Crystal  System  Theory  Remark  Result
vacant O site near the interface of amorphous Al2O3 on bixbyite-phase In2O3(001)  7.3 Å into the bixbyite In2O3 from interface 1, total charge +1, reaction: H in the O vacancy → the vacancy + H on a nearby anion  HISS  one path at one site in one model; not checked against measurements  forward barrier 1.95 eV; reverse barrier 0.80 eV; reaction energy (final less initial state) 1.15 eV
the gas-phase reaction Zr(NMe2)3(NEtMe) → ZrH(NMe2)3 + MeN=CHMe  -  PBE0-D3(BJ)  not checked against measurements; the saddle lies below the separated products  activation enthalpy at 298 K (one step) 163.5 kJ/mol; activation entropy at 298 K and 1 bar (one step) -14 J/(mol K)